Computed values

Within DD-RSH-CAM, the point defect Cd_Ge in cristobalite-like germanium diselenide (space group I4̄2d) is found to have a (0/2-) charge transition level above the VBM of 1.33 eV and a (0/2-) charge transition level below the CBM of 1.52 eV.
Within r²SCAN with a full core hole, an O atom (neighbours Zn at 1.86 Å (which has 4 O), Zn at 1.89 Å (4 O), In at 2.10 Å (6 O)) in amorphous InGaZnO_x (In/Ga/Zn molar ratio 2/1/2) (defect-free, quenched sample 6, 1 eV broadening, energy scale calibrated to ZnO's measured peak) (remark: such values missed their lab check; a learned potential made the glass) is found to have an oxygen K-edge XAS onset (0.25 Mb cross-section threshold) of 531.37 eV, an intensity-weighted mean energy of the O K-edge absorption (528–548 eV) of 538.70 eV, an O K-edge NEXAFS peak position (1st of 4) of 533.8 eV, an O K-edge photoabsorption peak location (no. 2 of 4) of 538.2 eV, an O K-edge XAS peak energy E_peak (3rd of 4) of 540.5 eV and a X-ray absorption peak energy E_p (O K edge, 4th of 4 peaks) of 547.0 eV.